Computed values

Y2SbTe2S (P-3m1, no. 164) was studied in MACE-MPA-0 (machine-learned potential) (remark: without LO-TO splitting), where its highest phonon wavenumber at q = 0 (without LO–TO splitting) equals 259 cm^-1.
cubic ReO3 (+2% strain applied along the [001] axis) was studied in r2SCAN (remark: without LO-TO splitting), where its highest phonon wavenumber at q = 0 (without LO–TO splitting) equals 684 cm^-1.
Within PBE, half-Heusler YPtBi (remark: without LO-TO splitting) is found to have a highest phonon wavenumber at q = 0 (without LO–TO splitting) of 155 cm^-1.
Cu3PS2Se2 (C2, no. 5) (shear strain of +2.25% between the [100] and [010] directions) was studied in PBEsol (remark: without LO-TO splitting), where its highest phonon wavenumber at q = 0 (without LO–TO splitting) equals 431 cm^-1.